{"formula": "Al3Hf", "sg": "I4/mmm", "case": "unsupported 0.81-nm-thick nanosheet with (101) faces, made, tI8 D0₂₂ lattice, 9-layer slab cut 0.90 Å above the next Al layer, Al termination top and bottom, at 300 K, current parallel to [010]", "xc": "r2SCAN", "remark": "not checked against measurements; partly reconstructed from the ideal cut", "G_ball/W [G₀/nm]": 3.52, "G_ballistic/A [×10¹⁵ S/m²]": 0.338, "ballistic G/A as a fraction of the bulk value": 0.648, "bulk-normalized conductivity (CRTA, same τ as bulk)": 0.557}
{"formula": "Os2Al3", "sg": "I4/mmm", "case": "free-standing 3.09 nm thick (101) film, 51 atomic layers, both faces Al-terminated and cut 0.59 Å above the next Al layer, 300 K, current along [1-1-1]", "xc": "PBEsol + non-self-consistent spin-orbit coupling on rescaled r2SCAN geometries", "remark": "not checked against measurements; functionals differ widely on its moments; run without spin, though it may be magnetic", "ballistic conductance per unit width for a Fermi level shift of -0.2 eV [G₀/nm]": 11.5, "ballistic conductance per unit width for a Fermi level shift of -0.1 eV [G₀/nm]": 8.50, "ballistic conductance per unit width for a Fermi level shift of +0.1 eV [G₀/nm]": 6.42, "ballistic conductance per unit width for a Fermi level shift of +0.2 eV [G₀/nm]": 5.05}
{"formula": "AuAl2", "sg": "Fm-3m", "case": "free-standing 1.1 nm thick (100) film, 7 atomic layers, both faces Al-terminated, 300 K, current along [011]", "xc": "PBEsol + non-self-consistent spin-orbit coupling on rescaled r2SCAN geometries", "remark": "not checked against measurements", "G_ball/W [G₀/nm]": 9.50, "G_ballistic/A [×10¹⁵ S/m²]": 0.669, "ballistic G/A as a fraction of the bulk value": 1.00, "bulk-normalized conductivity (CRTA, same τ as bulk)": 0.809}
{"formula": "TiSi2", "sg": "Fddd", "case": "free-standing 0.62 nm thick (010) film, with a the shortest axis and c the longest, 9 atomic layers, both faces Si-terminated and cut 0.72 Å above the next Ti layer, with 4.9 H atoms/nm² adsorbed in an ordered layer on the top face, 300 K, current along [10-1]", "xc": "RPBE on rescaled r2SCAN geometries", "remark": "not checked against measurements", "G_ball/W [G₀/nm]": 2.66, "G_ballistic/A [×10¹⁵ S/m²]": 0.331, "ballistic G/A as a fraction of the bulk value": 0.575, "bulk-normalized conductivity (CRTA, same τ as bulk)": 0.262, "ballistic conductance relative to the clean film along the same crystal direction": 0.731}
{"formula": "Ni2Si", "sg": "Pnma", "case": "unsupported 1.05-nm-thick nanosheet with (001) faces, made, 18-atomic-layer slab, both surfaces Ni-terminated, unrelaxed spacing of 0.64 Å to the subsurface Si layer, T = 300 K, transport along [100]", "xc": "RPBE on rescaled r2SCAN geometries", "remark": "not checked against measurements", "G_ball/W [G₀/nm]": 5.73, "G_ballistic/A [×10¹⁵ S/m²]": 0.414, "ballistic G/A as a fraction of the bulk value": 0.628, "bulk-normalized conductivity (CRTA, same τ as bulk)": 0.474}
{"formula": "Rh", "sg": "Fm-3m", "case": "free-standing 1.21 nm thick (110) film, 9 atomic layers, with 9.8 F atoms/nm² adsorbed in an ordered layer on the top face, 300 K, current along [001]", "xc": "RPBE on rescaled r2SCAN geometries", "remark": "not checked against measurements; functionals differ widely on its moments", "ballistic conductance per unit width for a Fermi level shift of -0.2 eV [G₀/nm]": 16.1, "ballistic conductance per unit width for a Fermi level shift of -0.1 eV [G₀/nm]": 17.2, "ballistic conductance per unit width for a Fermi level shift of +0.1 eV [G₀/nm]": 16.2, "ballistic conductance per unit width for a Fermi level shift of +0.2 eV [G₀/nm]": 18.5}
{"formula": "Al2Sc", "sg": "Fd-3m", "case": "unsupported 1.96-nm-thick nanosheet with (111) faces, made, 17-atomic-layer slab, both surfaces Al-terminated, unrelaxed spacing of 1.64 Å to the subsurface Sc layer, T = 300 K, transport along [1-21]", "xc": "PBEsol on rescaled r2SCAN geometries", "remark": "not checked against measurements", "G_ball/W [G₀/nm]": 10.6, "G_ballistic/A [×10¹⁵ S/m²]": 0.418, "ballistic G/A as a fraction of the bulk value": 0.765, "bulk-normalized conductivity (CRTA, same τ as bulk)": 0.657}
{"formula": "NbP", "sg": "I41md", "case": "unsupported 1.75-nm-thick nanosheet with (112) faces, made, Nb-terminated upper face, dissimilar lower face, 16 atomic layers, I ∥ [1-10] at 300 K", "xc": "r2SCAN", "remark": "not checked against measurements; magnetic here, unlike the bulk, perhaps spuriously; functionals differ widely on its moments", "G_ball/W [G₀/nm]": 2.81, "G_ballistic/A [×10¹⁵ S/m²]": 0.124, "ballistic G/A as a fraction of the bulk value": 1.88, "bulk-normalized conductivity (CRTA, same τ as bulk)": 0.543, "ratio of majority-spin to total ballistic conductance [%]": 61}
{"formula": "PtAl2", "sg": "Fm-3m", "case": "unsupported 2.92-nm-thick nanosheet with (110) faces, made, 14 atomic layers thick, [001] transport direction, T = 300 K", "xc": "r2SCAN", "remark": "not checked against measurements", "ballistic conductance per unit width for a Fermi level shift of -0.2 eV [G₀/nm]": 27.8, "ballistic conductance per unit width for a Fermi level shift of -0.1 eV [G₀/nm]": 27.9, "ballistic conductance per unit width for a Fermi level shift of +0.1 eV [G₀/nm]": 25.2, "ballistic conductance per unit width for a Fermi level shift of +0.2 eV [G₀/nm]": 27.0}
{"formula": "Mo", "sg": "Im-3m", "case": "free-standing 1.18 nm thick (111) film, 13 atomic layers, with 5.8 F atoms/nm² adsorbed in an ordered layer on the top face, 300 K, current along [1-21]", "xc": "r2SCAN", "remark": "not checked against measurements", "ballistic conductance per unit width for a Fermi level shift of -0.2 eV [G₀/nm]": 7.01, "ballistic conductance per unit width for a Fermi level shift of -0.1 eV [G₀/nm]": 6.98, "ballistic conductance per unit width for a Fermi level shift of +0.1 eV [G₀/nm]": 6.78, "ballistic conductance per unit width for a Fermi level shift of +0.2 eV [G₀/nm]": 5.41}
{"formula": "NbSi2", "sg": "P6222", "case": "unsupported 0.78-nm-thick nanosheet with (10-11) faces, made, atomic layers: 20, termination: Si on both faces, as-cut spacing to next Si layer: 0.67 Å, temperature: 300 K, transport direction: [11-2-3]", "xc": "r2SCAN", "remark": "not checked against measurements; partly reconstructed from the ideal cut", "G_ball/W [G₀/nm]": 1.65, "G_ballistic/A [×10¹⁵ S/m²]": 0.164, "ballistic G/A as a fraction of the bulk value": 0.445, "bulk-normalized conductivity (CRTA, same τ as bulk)": 0.185}
{"formula": "IrSi", "sg": "Pnma", "case": "unsupported 0.83-nm-thick nanosheet with (101) faces, made, 12-atomic-layer slab, both surfaces Ir-terminated, unrelaxed spacing of 0.21 Å to the subsurface Si layer, T = 300 K, transport along [10-1]", "xc": "r2SCAN", "remark": "not checked against measurements; magnetic here, unlike the bulk, perhaps spuriously; functionals differ widely on its moments", "G_ball/W [G₀/nm]": 3.74, "G_ballistic/A [×10¹⁵ S/m²]": 0.349, "ballistic G/A as a fraction of the bulk value": 1.35, "bulk-normalized conductivity (CRTA, same τ as bulk)": 1.55, "ratio of majority-spin to total ballistic conductance [%]": 52}